Sm3Cu6Sn5 (Immm), (010) surface
functional: DFT (r2SCAN)
surface energy γ: 1.00 J m-2

Ba3NiTa2O9 (P-3m1), (10-11) surface
functional: DFT (r2SCAN)
surface energy γ: 1.23 J m-2

(01-18) AlZnAsSe surface (R3m)
functional: r2SCAN+rVV10
surface energy γ: 0.78 J m-2

(111) Mo4Lu2O15 surface (P21/c)
functional: DFT (r2SCAN)
surface energy γ: 0.54 J m-2

Cu9Al27As17NSe18 (Pmm2), (010) surface
functional: DFT (r2SCAN)
surface energy γ: 0.73 J m-2

(20-21) Be surface (P63/mmc)
functional: DFT (r2SCAN)
surface energy γ: 1.94 J m-2
experimental value: Be (hcp, P63/mmc): mean surface energy 1 J/m²

(001) Co2Ti3 surface (P4/mmm)
functional: DFT (r2SCAN)
surface energy γ: 1.82 J m-2

(11-20) Bi3AsTe3 surface (R3m)
functional: r2SCAN+rVV10
surface energy γ: 0.60 J m-2